With transition-state theory on HSE06-D3(BJ)//r²SCAN+rVV10 with a CCSD(T) cluster correction, we obtain for the etch step (*Si)3Si• + CH2F2(g) → (*Si)3SiF + CH2F(g) (the dangling bond taking F from CH2F2) on H-terminated Si(111) (one H per surface Si atom) (1.15 nm² supercell) (remark: this method missed its lab check on barriers; semilocal DFT tends to lower or remove radicals' barriers) a log10 of the rate of passage through the TS in s⁻¹ per free site from the gas-phase reactant at 1 Torr and 25 °C of -18.4, a log10 of the rate of passage through the TS in s⁻¹ per free site from the gas-phase reactant at 1 Torr and 250 °C of -9.0, a log10 of the rate of passage through the TS in s⁻¹ per free site from the gas-phase reactant at 1 Torr and 600 °C of -3.8, a log₁₀[k(25 °C)/s⁻¹] for reaction from the adsorbed complex of -10.5 and a log₁₀[k(250 °C)/s⁻¹] for reaction from the adsorbed complex of -0.5.